Simulation summary

r2SCAN+rVV10 with HSE06 band edges predicts that Im-3m W(100) on 6H SiC(10-10) (remark: this method failed a lab check: a barrier's change between two metals on one substrate) has a Schottky barrier to the conduction band of 1.50 eV and a Schottky barrier to the valence band of 1.41 eV. r2SCAN+rVV10 with HSE06 band edges predicts that Pbam Y4C5(100) on top of Fm-3m AgCl(110) (remark: this method failed a lab check: a barrier's change between two metals on one substrate) has a Schottky barrier to the conduction band of 0.54 eV and a Schottky barrier to the valence band of 1.82 eV. r2SCAN with HSE06 band edges predicts that InGaP2(001) contacted by RhGa (remark: this method failed its lab check) has a Schottky barrier to the conduction band of 0.76 eV and a Schottky barrier to the valence band of 0.98 eV. r2SCAN+rVV10 with HSE06 band edges gives Pm-3m Ba3SnO(111) on top of P2_1/c BaO2H2(001) (remark: this method failed a lab check: a barrier's change between two metals on one substrate) a Schottky barrier to the conduction band of 2.01 eV and a Schottky barrier to the valence band of 4.47 eV. r2SCAN+rVV10 with HSE06 band edges gives Pa-3 CuS2(100) on top of I4/mmm K2MgH4(001) (remark: this method failed a lab check: a barrier's change between two metals on one substrate) a Schottky barrier to the conduction band of 4.11 eV and a Schottky barrier to the valence band of 0.49 eV. r2SCAN with HSE06 band edges predicts that ZrCr2 on c-BN(001) (remark: this method failed its lab check) has a Schottky barrier to the conduction band of 3.28 eV and a Schottky barrier to the valence band of 2.50 eV. r2SCAN+rVV10 with HSE06 band edges gives C2/c Cu6Sn5(100) on top of Pm-3m KTaO3(110) (remark: this method failed a lab check: a barrier's change between two metals on one substrate) a Schottky barrier to the conduction band of -0.22 eV and a Schottky barrier to the valence band of 3.65 eV. r2SCAN with HSE06 band edges predicts that Ti3SiC2 on CdTe(001) (remark: this method failed a lab check: a barrier's change between two contacts on one III–V crystal; this method failed a lab check: a barrier's change between two nitrides or other such compounds on Si or Ge) has a Schottky barrier to the conduction band of 0.64 eV and a Schottky barrier to the valence band of 0.60 eV. r2SCAN+rVV10 with HSE06 band edges gives Cmcm ZrSi2(010) on P-3m1 Nd2O2Se(01-11) (remark: this method failed a lab check: a barrier's change between two metals on one substrate; 4f levels left out) a Schottky barrier to the conduction band of 0.44 eV and a Schottky barrier to the valence band of 2.54 eV. r2SCAN with HSE06 band edges gives InAlP2(001) contacted by Cd (remark: this method failed a lab check: a barrier's change between two contacts on one III–V crystal; this method failed a lab check: a barrier's change between two nitrides or other such compounds on Si or Ge) a Schottky barrier to the conduction band of 1.56 eV and a Schottky barrier to the valence band of 0.67 eV. r2SCAN with hybrid band edges gives Hf0.6Zr0.4O2 in contact with SiGe3 (remark: a learned potential made the glass; this method failed its lab check) an electron injection barrier of 2.026 eV and a hole injection barrier of 2.954 eV. r2SCAN+rVV10 with HSE06 band edges gives the A-type sesquioxide-type La2O3(0001)–Ru(0001) interface a Schottky barrier to the conduction band of 2.29 eV.